wurtzite AlN with Ti on 8.33% of the cation sites and C on 8.33% of the anion sites (stress-free, one quasi-random Al44Ti4C4N44 cell, uniform polarization reversal through the layered hexagonal structure) was studied in LDA (remark: not checked against measurements), where its polarization switching barrier equals 139.0 meV per formula unit, its E_reversed − E_initial (dopants fixed in place) equals 7.3 meV per formula unit and its c-axis spontaneous polarization, half the polarization change on switching equals 132.4 μC cm⁻².
Within HSE06 on r2SCAN+rVV10 geometries, Y-substituted polar orthorhombic HfO2 with Y on 12.5% of cation sites and 3.12% of the O sites vacant to compensate it ((001) film at +2% biaxial strain, one quasi-random Hf28Y4O62 cell, uniform polarization reversal with oxygen crossing the cation planes, through Pbcm) (remark: not checked against measurements) is found to have a polarization switching barrier of 212.4 meV per formula unit.
Within PBEsol, wurtzite AlN with Mg on 12.5% of the cation sites and compensating vacancies on 4.17% of the N sites (stress-free, one quasi-random Al42Mg6N46 cell, lowest unconstrained path found for polarization reversal in 48 formula units) (remark: not checked against measurements) is found to have a polarization switching barrier of 70.5 meV per formula unit.
polar orthorhombic HfO2 (space group 29) with a cation-site Sn fraction of 6.25% ((111) film at -2% biaxial strain, one quasi-random Hf30Sn2O64 cell, uniform polarization reversal through the tetragonal structure) was studied in r²SCAN (remark: not checked against measurements; the band's highest image may be no saddle), where its polarization switching barrier equals 55.2 meV per formula unit.
Within LDA, polar orthorhombic (Pca21) ZrO2 with Mg on 3.12% of the cation sites, compensating vacancies on 1.56% of the O sites and uncompensated vacancies on 3.12% of the O sites (stress-free, one quasi-random Zr31MgO61 cell, uniform polarization reversal with oxygen crossing the cation planes, through Pbcm) (remark: not checked against measurements) is found to have a polarization switching barrier of 113.3 meV per formula unit, an E_reversed − E_initial (dopants fixed in place) of 15.7 meV per formula unit and a c-axis spontaneous polarization, half the polarization change on switching of 65.9 μC cm⁻².
Pca2₁ ZrO2 ((011) film at -1% biaxial strain, uniform polarization reversal through the tetragonal structure) was studied in HSE06 on r2SCAN+rVV10 geometries (remark: not checked against measurements), where its polarization switching barrier equals 39.2 meV per formula unit.
Within LDA, polar orthorhombic (Pca21) HfO2 with Er on 6.25% of the cation sites and compensating vacancies on 1.56% of the O sites ((001) film at 0% biaxial strain, one quasi-random Hf30Er2O63 cell, uniform polarization reversal through the tetragonal structure) (remark: not checked against measurements; the tetragonal structure is no minimum here, so the path may pass by others) is found to have a polarization switching barrier of 63.3 meV per formula unit, an E_reversed − E_initial (dopants fixed in place) of 14.4 meV per formula unit and a c-axis spontaneous polarization, half the polarization change on switching of 52.0 μC cm⁻².
Be-substituted polar orthorhombic ZrO2 with Be on 3.12% of cation sites and 1.56% of the O sites vacant to compensate it ((001) film at +2% biaxial strain, one quasi-random Zr31BeO63 cell, uniform polarization reversal with the polar and spacer layers swapping roles) was studied in LDA (remark: not checked against measurements), where its polarization switching barrier equals 23.6 meV per formula unit, its E_reversed − E_initial (dopants fixed in place) equals 3.0 meV per formula unit and its c-axis spontaneous polarization, half the polarization change on switching equals 42.9 μC cm⁻².
polar orthorhombic (Pca21) HfO2 with Al on 12.5% of the cation sites and W on 6.25% of the cation sites (stress-free, one quasi-random Hf26Al4W2O64 cell, uniform polarization reversal through the tetragonal structure) was studied in HSE06 on r2SCAN+rVV10 geometries (remark: not checked against measurements; the path passes a structure below both polar states; probably an upper bound; the tetragonal structure is distorted), where its polarization switching barrier equals 6.0 meV per formula unit.
Within HSE06 on r2SCAN+rVV10 geometries, wurtzite ZnO with Ga on 8.33% of the cation sites and compensating vacancies on 4.17% of the cation sites (stress-free, one quasi-random Zn42Ga4O48 cell, lowest unconstrained path found for polarization reversal in 48 formula units) (remark: not checked against measurements) is found to have a polarization switching barrier of 40.7 meV per formula unit.
Within r²SCAN, La/H co-substituted polar orthorhombic HfO2, La at 6.25% of the cation sublattice and H at 3.12% of the anion sublattice (stress-free, one quasi-random Hf30La2O62H2 cell, uniform polarization reversal through the tetragonal structure) (remark: not checked against measurements; the tetragonal structure is distorted) is found to have a polarization switching barrier of 81.4 meV per formula unit, an E_reversed − E_initial (dopants fixed in place) of 39.3 meV per formula unit and a c-axis spontaneous polarization, half the polarization change on switching of 46.7 μC cm⁻².
Within r2SCAN+rVV10, Er-substituted polar orthorhombic ZrO2 with Er on 6.25% of cation sites and 1.56% of the O sites vacant to compensate it ((111) film at 0% biaxial strain, one quasi-random Zr30Er2O63 cell, uniform polarization reversal with oxygen crossing the cation planes, through Pbcm) (remark: not checked against measurements) is found to have a polarization switching barrier of 135.3 meV per formula unit, an E_reversed − E_initial (dopants fixed in place) of 2.3 meV per formula unit, a c-axis spontaneous polarization, half the polarization change on switching of 66.4 μC cm⁻² and a P_s along the film normal of 38.7 μC cm⁻².
wurtzite ZnO with 25% Ca on the cation sublattice ((0001) film at 0% biaxial strain, one quasi-random Zn36Ca12O48 cell, lowest unconstrained path found for polarization reversal in 48 formula units) was studied in r²SCAN (remark: not checked against measurements), where its polarization switching barrier equals 41.6 meV per formula unit.
(Zn, Mo)-codoped w-GaN with Zn on 25% and Mo on 8.33% of cation sites (stress-free, one quasi-random Ga32Zn12Mo4N48 cell, lowest unconstrained path found for polarization reversal in 48 formula units) was studied in r²SCAN (remark: not checked against measurements; an electronic state is unsure; a structure has almost no gap, so the k-mesh may be too coarse), where its polarization switching barrier equals 94.1 meV per formula unit.
(Mg, Ti)-codoped w-AlN with Mg on 16.7% and Ti on 16.7% of cation sites ((0001) film at -2% biaxial strain, one quasi-random Al32Mg8Ti8N48 cell, uniform polarization reversal through the layered hexagonal structure) was studied in PBEsol (remark: not checked against measurements), where its polarization switching barrier equals 372.3 meV per formula unit, its E_reversed − E_initial (dopants fixed in place) equals -1.0 meV per formula unit and its c-axis spontaneous polarization, half the polarization change on switching equals 134.2 μC cm⁻².
Within r²SCAN, (Li, P)-codoped w-GaN with Li on 12.5% and P on 12.5% of cation sites (stress-free, one quasi-random Ga36Li6P6N48 cell, uniform polarization reversal through the layered hexagonal structure) (remark: not checked against measurements) is found to have a polarization switching barrier of 363.9 meV per formula unit and an E_reversed − E_initial (dopants fixed in place) of 18.2 meV per formula unit.
polar orthorhombic (Pca21) ZrO2 with Nd on 6.25% of the cation sites and compensating vacancies on 1.56% of the O sites ((111) film at -2% biaxial strain, one quasi-random Zr30Nd2O63 cell, uniform polarization reversal with oxygen crossing the cation planes, through Pbcm) was studied in HSE06 on r2SCAN+rVV10 geometries (remark: not checked against measurements), where its polarization switching barrier equals 146.5 meV per formula unit.
Within PBEsol, polar orthorhombic (Pca21) ZrO2 with Sc on 6.25% of the cation sites and W on 3.12% of the cation sites (stress-free, one quasi-random Zr29Sc2WO64 cell, uniform polarization reversal with the polar and spacer layers swapping roles) (remark: not checked against measurements; another path to the same state is lower) is found to have a polarization switching barrier of 90.4 meV per formula unit.
Within r²SCAN, B4 AlN with 4.17% P occupancy of the anion site (stress-free, Al48P2N46 cell, lowest unconstrained path found for polarization reversal in 48 formula units) (remark: not checked against measurements) is found to have a polarization switching barrier of 90.1 meV per formula unit.
Sr-substituted polar orthorhombic Hf0.5Zr0.5O2 with Sr on 3.12% of cation sites and 1.56% of the O sites vacant to compensate it ((111) film at 0% biaxial strain, one quasi-random Zr16Hf15SrO63 cell, uniform polarization reversal with the polar and spacer layers swapping roles) was studied in r2SCAN+rVV10 (remark: not checked against measurements), where its polarization switching barrier equals 58.6 meV per formula unit, its E_reversed − E_initial (dopants fixed in place) equals 20.9 meV per formula unit, its c-axis spontaneous polarization, half the polarization change on switching equals 49.2 μC cm⁻² and its P_s along the film normal equals 28.7 μC cm⁻².
polar orthorhombic HfO2 (space group 29) with a cation-site Ce fraction of 6.25% ((001) film at +3% biaxial strain, one quasi-random Hf30Ce2O64 cell, uniform polarization reversal with the polar and spacer layers swapping roles) was studied in r²SCAN (remark: not checked against measurements), where its polarization switching barrier equals 2.1 meV per formula unit, its E_reversed − E_initial (dopants fixed in place) equals 0.0 meV per formula unit and its c-axis spontaneous polarization, half the polarization change on switching equals 34.8 μC cm⁻².
Ca-substituted polar orthorhombic Hf0.5Zr0.5O2 with Ca on 6.25% of cation sites and 3.12% of the O sites vacant to compensate it ((001) film at 0% biaxial strain, one quasi-random Hf15Zr15Ca2O62 cell, lowest unconstrained path found for polarization reversal in 32 formula units) was studied in r2SCAN+rVV10 (remark: not checked against measurements; the path passes a structure below both polar states), where its polarization switching barrier equals 31.2 meV per formula unit.
N/H anion-codoped Pca21 HfO2, N on 1.56% and H on 1.56% of the anion sublattice (stress-free, Hf32O62NH cell, uniform polarization reversal with oxygen crossing the cation planes, through Pbcm) was studied in LDA (remark: not checked against measurements), where its polarization switching barrier equals 156.3 meV per formula unit, its E_reversed − E_initial (dopants fixed in place) equals 5.2 meV per formula unit and its c-axis spontaneous polarization, half the polarization change on switching equals 67.0 μC cm⁻².
polar orthorhombic (Pca21) Hf0.5Zr0.5O2 with Gd on 6.25% of the cation sites and compensating vacancies on 1.56% of the O sites ((001) film at +2% biaxial strain, one quasi-random Hf15Zr15Gd2O63 cell, uniform polarization reversal through the tetragonal structure) was studied in r²SCAN (remark: not checked against measurements; the tetragonal structure is no minimum here, so the path may pass by others), where its polarization switching barrier equals 37.8 meV per formula unit, its E_reversed − E_initial (dopants fixed in place) equals 18.7 meV per formula unit and its c-axis spontaneous polarization, half the polarization change on switching equals 38.6 μC cm⁻².
polar orthorhombic (Pca21) ZrO2 with Mg on 6.25% of the cation sites and compensating vacancies on 3.12% of the O sites ((111) film at 0% biaxial strain, one quasi-random Zr30Mg2O62 cell, lowest unconstrained path found for polarization reversal in 32 formula units) was studied in r²SCAN (remark: not checked against measurements), where its polarization switching barrier equals 11.6 meV per formula unit.
Within LDA, Al-substituted polar orthorhombic HfO2 with Al on 12.5% of cation sites and 3.12% of the O sites vacant to compensate it ((001) film at -2% biaxial strain, one quasi-random Hf28Al4O62 cell, uniform polarization reversal with oxygen crossing the cation planes, through Pbcm) (remark: not checked against measurements; a more distorted form of the stress-free polar phase is lower) is found to have a polarization switching barrier of 143.9 meV per formula unit, an E_reversed − E_initial (dopants fixed in place) of 9.5 meV per formula unit and a c-axis spontaneous polarization, half the polarization change on switching of 82.3 μC cm⁻².
wurtzite ZnO with Li on 25% of the cation sites and Ga on 25% of the cation sites (stress-free, one quasi-random Zn24Li12Ga12O48 cell, lowest unconstrained path found for polarization reversal in 48 formula units) was studied in r2SCAN+rVV10 (remark: not checked against measurements), where its polarization switching barrier equals 46.9 meV per formula unit.
Within r2SCAN+rVV10, wurtzite AlN with Ca on 6.25% of the cation sites and compensating vacancies on 2.08% of the N sites (stress-free, one quasi-random Al45Ca3N47 cell, lowest unconstrained path found for polarization reversal in 48 formula units) (remark: not checked against measurements) is found to have a polarization switching barrier of 74.6 meV per formula unit.
Se-substituted polar orthorhombic Hf0.5Zr0.5O2 (Pca2_1) with Se on 6.25% of the anion sites (stress-free, one quasi-random Hf16Zr16O60Se4 cell, uniform polarization reversal with the polar and spacer layers swapping roles) was studied in HSE06 on r2SCAN+rVV10 geometries (remark: not checked against measurements; may be too low, as this method's own top may lie elsewhere), where its polarization switching barrier equals 70.1 meV per formula unit.
Within PBEsol, Y-substituted polar orthorhombic Hf0.5Zr0.5O2 with Y on 12.5% of cation sites and 3.12% of the O sites vacant to compensate it ((001) film at -2% biaxial strain, one quasi-random Hf14Zr14Y4O62 cell, uniform polarization reversal with oxygen crossing the cation planes, through Pbcm) (remark: not checked against measurements) is found to have a polarization switching barrier of 146.1 meV per formula unit, an E_reversed − E_initial (dopants fixed in place) of 20.8 meV per formula unit and a c-axis spontaneous polarization, half the polarization change on switching of 75.9 μC cm⁻².
Within LDA, polar orthorhombic (Pca21) Hf0.5Zr0.5O2 with S on 6.25% of the anion sites (stress-free, one quasi-random Hf16Zr16O60S4 cell, lowest unconstrained path found for polarization reversal in 32 formula units) (remark: not checked against measurements; the path passes a structure below both polar states) is found to have a polarization switching barrier of 19.7 meV per formula unit.
polar orthorhombic (Pca21) HfO2 with N on 3.12% of the anion sites and compensating vacancies on 1.56% of the O sites ((111) film at 0% biaxial strain, Hf32O61N2 cell, lowest unconstrained path found for polarization reversal in 32 formula units) was studied in PBEsol (remark: not checked against measurements), where its polarization switching barrier equals 52.4 meV per formula unit.